Computed values

Ba2 Be2 C3 N8 Sr2 (P4/mbm, no. 127) by r2SCAN → net magnetic moment μ 0.00 μB/atom
Al1 Ga3 Nd4 O16 Sr4 (P1, no. 1), against: CdTe by G₀W₀@r²SCAN (remark: 4f levels left out) → calculated Eg (G0W0) 6.00 eV
K2BaO2 (P-3m1), (0001) surface by r²SCAN+rVV10 → ionisation potential from a semi-local functional 1.49 eV, electron affinity χ from a semilocal functional -1.26 eV
N3 Zn1 Zr2 (R3m, no. 160) by r2SCAN → E_form -1.35 eV atom⁻¹
F6 Sn1 Sr1 (R-3, no. 148) by r2SCAN → self-trapping energy of the hole polaron 1.92 eV, self-trapped hole (STH) level above Ev 4.55 eV
Al1 O8 Ti3 (P-1, no. 2) by r²SCAN+U → volumetric mass density 3.71 g/cm^3, ΔE vs. competing phases 111 meV/atom
Bi1 Ca1 O6 Sr1 Ta1 (R3, no. 146) by r2SCAN → K0 109 GPa
O9 V4 (C2/m, no. 12) by r²SCAN+U (remark: the magnetic order is undecided) → net magnetic moment μ 0.15 μB/atom
Cu15 Nb4 S20 Ta1 (P-4, no. 81) by r2SCAN → net magnetic moment μ 0.00 μB/atom
Li2 S16 Si4 V7 (P1, no. 1) by r²SCAN+rVV10 → calculated band-gap energy 1.31 eV
Hf3 N8 Ta3 (P-6, no. 174) by r2SCAN → mean atomic volume 13.9 Å³/atom
As1 B5 N4 Zr8 (P-3m1, no. 164) by r2SCAN → volumetric mass density 6.78 g/cm^3, ΔE vs. competing phases 83 meV/atom, cohesive energy Ec 6.87 eV atom⁻¹, electronic DOS g(EF) 0.27 per eV per atom
Ca7 Mn8 O48 Si17 (P1, no. 1), (110) surface by r²SCAN+U → specific surface energy 0.80 J/m^2
Mg2HfSn3I14 (P1) by HSE06 → calculated band-gap energy 2.53 eV
C6 Ca1 Na1 Si1 Zn1 (P3m1, no. 156) by r2SCAN → volumetric mass density 2.76 g/cm^3, ΔE vs. competing phases 0 meV/atom, cohesive energy Ec 5.66 eV atom⁻¹, electronic DOS g(EF) 0.18 per eV per atom
Bi3 S6 Sc1 (R-3, no. 148), (10-10) surface by r²SCAN+rVV10 → specific surface energy 0.48 J/m^2